First-principles data

Formula	Space group	System	Functional	Remark	Result
BeCdHgSe3	P3m1	on the lattice of BeCdHgS3	HSE06	-	calculated smallest direct gap 1.525 eV
Li2SrGeS3Se	Cm	using the Li2BaGeS3Se cell parameters	WC	-	mean electron mass 0.43 electron masses
CoNi4Ru2Ge4	P3m1	-	AM05	doubtful: it includes the strain energy of another functional's geometry	energy of formation -0.20 eV per atom
SrCaFe2O4	I4/mmm	-	PET-OMat-S (machine-learned potential)	-	elastic constant C44 30.84 GPa; Poisson's ratio (Hill average) 0.266; longitudinal speed of sound in a polycrystal 6.131 km/s; transverse speed of sound in a polycrystal 3.465 km/s; elastic Debye temperature 480.4 K
ZrAs2O6F2	P-3m1	uniaxial [0001] strain of -1.2%	rev-vdW-DF2	-	energy relative to the unstrained cell 0.283 meV/atom; uniaxial stress, positive in tension -0.107 GPa
Ta4AlGe	I422	-	PET-OMAD-S (machine-learned potential)	-	bulk modulus 184 GPa
PtAuPb2	Pmma	-	PET-OMAD-S (machine-learned potential)	-	lowest optical phonon at the zone centre (negative if imaginary) 19.44 cm⁻¹
RhAuCu4	Pmmm	-3% biaxial strain in the (001) plane	PBEsol	-	volume 12.7 Å³ per atom
PdNi2Si4	R-3m	-	GFN1-xTB (tight binding)	-	volume 15.3 Å³ per atom
C3H12GaN	R3m	P = 8 GPa	rVV10	doubtful	mean electron mass 1.59 electron masses
HfTi3O8	C222	-	LAK	doubtful	hole mass (harmonic mean over directions) 2.467 m_e
SbBS	R-3m	on the lattice of SbBSe	r2SCAN+rVV10	-	bulk modulus 28 GPa
NbRu6Si5	Cmmm	-	HSE03	-	density of states within about 0.4 eV of the Fermi level 0.422 states/eV per atom
SrMg2NiF8	P2/m	-	PBEsol	without LO-TO splitting	top optical phonon 506 cm⁻¹
Au2InSn	R3m	-	BEEF-vdW	doubtful	density of states within about 0.4 eV of the Fermi level 0.387 states/eV per atom
C12H10CuN12	P-1	+1.5% biaxial strain in the (001) plane, other dimensions held	r2SCAN+D3(BJ)	-	mean distance to the nearest neighbour 1.169 Å; shortest distance from H to its first shell of neighbours 1.009 Å; longest distance from H to its first shell of neighbours 1.083 Å
Fe6C3N2	R-3m	P = 2 GPa	r2SCAN+rVV10	-	volume 8.9 Å³ per atom
Tl4O5Te	I4/m	-	SevenNet-l3i5 (machine-learned potential)	-	volume 20.8 Å³ per atom
VPtSe3Te	Cm	+3% biaxial strain in the (100) plane	rev-vdW-DF2	-	calculated band gap 0.00 eV
ScGe2BiSe5	R3m	-	LDA	-	volume 24.4 Å³ per atom
Ti2FePt9	P4/mmm	-	PBEsol	not the ground state	density of states within about 0.4 eV of the Fermi level 0.720 states/eV per atom; spin polarisation near the Fermi level -32.81 %; shear modulus (Hill average) 116.2 GPa; Young's modulus (Hill average) 304.0 GPa; elastic constant C11 376.2 GPa; elastic constant C12 205.2 GPa
AgZn2GaS2Se2	Cm	-	LMBJ	-	mean electron mass 0.30 electron masses
LaCu6As2	P4/mmm	-	mBEEF	-	calculated band gap 0.00 eV
CGe11Si2	R3m	-	GFN1-xTB (tight binding)	-	density of states within about 0.4 eV of the Fermi level 0.116 states/eV per atom